First-principles data

[r2SCAN meta-GGA] Sn6GaGe8C3 [P1], two widely spaced dopants: shortest Ga–Ga distance = 4.558 angstrom
[r2SCAN meta-GGA] Mg4Ag4Zn7Ga [C2/m], pair in the close arrangement: shortest Ga–Ga distance = 2.909 angstrom
[r2SCAN meta-GGA] Hf4Ti4Al15Ga [Imm2], pair in the close arrangement: shortest Ga–Ga distance = 2.612 angstrom
[r2SCAN meta-GGA] Sr3Ag3Zn7Ga [P-1], middle pair: shortest Ga–Ga distance = 3.790 angstrom
[r2SCAN meta-GGA] Pd8Al7Ga [I4/mmm], close pair: shortest Ga–Ga distance = 3.082 angstrom
[r2SCAN meta-GGA] Pt2Au4GaSn5 [P1], two widely spaced dopants: shortest Ga–Ga distance = 5.446 angstrom
[r2SCAN meta-GGA] Zr2Co12GaSi6 [P1], middle pair: shortest Ga–Ga distance = 3.751 angstrom
[r2SCAN meta-GGA] Ir3Rh15Al16Ga2 [C2/m], two widely spaced dopants: shortest Ga–Ga distance = 5.157 angstrom